DFT results

According to rev-vdW-DF2//r²SCAN+rVV10, Cl2 adsorbate on hydroxylated monoclinic HfO2(-111) with surface densities of 2.3 nm⁻² terminal OH, 2.3 nm⁻² bridging OH and 2.3 nm⁻² H2O (intact molecule, surface coverage 0.76 nm^-2) (remark: not checked against measurements) has an adsorption energy (negative if bound) of -0.69 eV.
At the RPBE-D3//r²SCAN+rVV10 level, aniline adsorbed on fluorinated rutile GeO2(110), with 5.6 terminal F and 5.6 bridging F per nm² (intact molecule, surface coverage 0.93 nm^-2) (remark: not checked against measurements; the gap nearly closes, so it's sensitive to the cell and method; depends on the slab's thickness) shows an adsorption energy (negative if bound) of -1.07 eV.